First-principles data

When ScGa3 on InGaAs2(110) is calculated with r2SCAN with HSE06 band edges (remark: this method failed its lab check), the Ec − EF at the interface is -0.19 eV and the EF − Ev at the interface is 0.71 eV.

When a F-43m InSb(110)/Pmc21 ScAlN2(100) [wurtzite (11-20)] stack is calculated with r2SCAN+rVV10 with HSE06 band edges, the Ev(InSb) - Ev(ScAlN2) is 1.66 eV and the Ec(InSb) - Ec(ScAlN2) is -2.47 eV.

We ran r2SCAN+rVV10 on WSSe monolayer (S side down) supported on TaN(100) and found that its unrelaxed work of separation W_sep is 1.440 J m-2, its out-of-plane spacing between the 2D layer and the electrode is 2.657 Å, its contact work function is 3.124 eV and its vacuum level change (sheet-covered minus bare surface) is 0.720 eV.

We ran r2SCAN on a-HfO2 covered by crystalline Ni3Ta, with 7 interfacial O atoms per nm² (remark: a learned potential made the glass) and found that its work function of the separated electrode is 5.441 eV and its unrelaxed work of separation is 3.759 J m-2.